According to DFT (PBEsol), Ag4CuAl3(1 1 0) surface (P2/m) (12.3 Å film) has an electronic DOS in a window of about ±0.2 eV centered on the Fermi energy of 0.307 states/eV per atom.
According to TM, RhPdNiAl (F-43m) has an electronic DOS in a window of about ±0.2 eV centered on the Fermi energy of 1.053 states/eV per atom, an average Fermi velocity of 1.732 10⁵ m/s, a spin polarization near the Fermi level of -75.44 % and a largest local spin magnetic moment μ_spin of 0.713 Bohr magnetons.
At the hybrid DFT (HSE06) level, the (100) surface of LaRh2P2 (I4/mmm) (8.3 Å film) shows an electronic DOS in a window of about ±0.2 eV centered on the Fermi energy of 0.412 states/eV per atom.
At the DFT (r2SCAN) level, La2AsSe(0 0 1) surface (I4_1/amd) (6.1 Å film) shows an electronic DOS in a window of about ±0.2 eV centered on the Fermi energy of 0.496 states/eV per atom.
At the DFT (r2SCAN) level, HfNbCSn(11-20) surface (P-3m1) (4.9 Å film) shows an electronic DOS in a window of about ±0.2 eV centered on the Fermi energy of 0.624 states/eV per atom.
According to HISS, BaAgSn(0 0 1) surface (P2_13) (14.5 Å film) has an electronic DOS in a window of about ±0.2 eV centered on the Fermi energy of 0.416 states/eV per atom.
At the DFT (r2SCAN) level, ThCr2Si2-type BaRu2As2(1 0 1) surface (I4/mmm) (7.8 Å film) shows an electronic DOS in a window of about ±0.2 eV centered on the Fermi energy of 0.781 states/eV per atom.
At the DFT (PBEsol) level, Co2PdNi2(10-11) surface (R-3m) (6.6 Å film) shows an electronic DOS in a window of about ±0.2 eV centered on the Fermi energy of 1.544 states/eV per atom, a spin polarization near the Fermi level of -73.58 % and a largest local spin magnetic moment μ_spin of 1.903 Bohr magnetons.
At the HISS level, a (100)-oriented slab of SrIr2Si2 (about 8 Å thick (on the ordered crystal's own axes), with Ru for the outermost Ir) shows an electronic DOS in a window of about ±0.2 eV centered on the Fermi energy of 0.335 states/eV per atom.
According to DFT-LDA, a (10-10)-oriented slab of K2AlF6 (about 10 Å thick (on the ordered crystal's own axes), with Rb for the outermost K) has an electronic DOS in a window of about ±0.2 eV centered on the Fermi energy of 1.440 states/eV per atom.
At the DFT (PBEsol) level, Co4Al5Si(0 1 0) surface (C2/m) (7.9 Å film) shows an electronic DOS in a window of about ±0.2 eV centered on the Fermi energy of 0.705 states/eV per atom.
At the DFT-LDA level, the (001) surface of TaPt2 (I4/mmm) (16.8 Å film) shows an electronic DOS in a window of about ±0.2 eV centered on the Fermi energy of 0.515 states/eV per atom.